Relaxed structures from a DFT study of the reaction Si2H6* → SiH3SiH2* + H* on Ru/Si-terminated CsCl-type RuSi(110) precovered with 13.4 O per nm²

They can include metastable forms and reference structures, such as a clean host or a free molecule. Learned potentials proposed many of the starting structures, and made any amorphous part.

A slab (O13Ru32Si32), relaxed in rev-vdW-DF2 with the first 32 atoms held:
77
Lattice="10.1525 0 0 -3.3842 9.5719 0 0 0 25" pbc="T T F"
Ru 0.846 1.196 6
Si 3.384 1.196 6
Ru 5.922 1.196 6
Si 8.46 1.196 6
Si 0 3.59 6
Ru 2.538 3.59 6
Si 5.076 3.59 6
Ru 7.614 3.59 6
Ru -0.846 5.982 6
Si 1.692 5.982 6
Ru 4.23 5.982 6
Si 6.768 5.982 6
Si -1.692 8.375 6
Ru 0.846 8.375 6
Si 3.384 8.375 6
Ru 5.922 8.375 6
Si 0 0 8.072
Ru 2.538 0 8.072
Si 5.076 0 8.072
Ru 7.614 0 8.072
Ru -0.846 2.393 8.072
Si 1.692 2.393 8.072
Ru 4.23 2.393 8.072
Si 6.768 2.393 8.072
Si -1.692 4.786 8.072
Ru 0.846 4.786 8.072
Si 3.384 4.786 8.072
Ru 5.922 4.786 8.072
Ru -2.538 7.179 8.072
Si 0 7.179 8.072
Ru 2.538 7.179 8.072
Si 5.076 7.179 8.072
Ru 0.882 1.186 10.019
Ru 5.917 1.158 10.036
Ru 2.54 3.599 10.036
Ru -0.872 5.956 10.039
Ru 4.243 6 10.037
Ru 0.839 8.356 10.05
Ru 5.936 8.377 10.029
Ru 7.567 3.548 10.058
Si 5.049 3.654 10.096
Si 6.75 5.989 10.094
Si -1.687 8.382 10.136
Si 3.357 1.22 10.189
Si 8.527 1.167 10.202
Si 0.04 3.598 10.18
Si 1.69 5.958 10.178
Si 3.457 8.363 10.167
Si 4.933 0.033 12.012
Ru -0.829 2.459 12.052
Ru 4.488 2.488 12.096
Ru 5.966 4.849 12.095
Ru 2.518 7.217 12.124
Ru 7.545 7.172 12.085
Ru -0.876 9.459 12.143
Ru 7.445 0.193 12.224
Ru 0.778 4.88 12.171
Si 6.962 2.544 12.372
O -2.765 9.036 12.835
Si -1.566 4.917 12.852
O 2.673 1.847 12.983
O 5.863 6.648 13.089
O 4.416 4.198 13.212
Si 1.373 2.805 13.281
O 0.872 6.626 13.306
Si 9.536 0.259 13.587
O 7.669 3.652 13.58
Si 3.201 5.254 13.644
Si -0.541 7.377 13.604
O 3.598 8.278 13.572
O 0.222 1.729 14.015
O -1.54 6.12 14.095
O 2.015 4.136 14.179
Si 4.859 7.421 14.174
O -0.472 8.824 14.233
O 4.019 6.145 14.843
O 5.776 8.666 14.793
